| formula | space group | method | mixing energy relative to In4Al2P3Sb2As and Ga4Al2P3Sb2As in the R3 structure [meV atom⁻¹] |
|---|---|---|---|
| Al2 As1 Ga2 In2 P3 Sb2 | P1 | r2SCAN | 30.37 |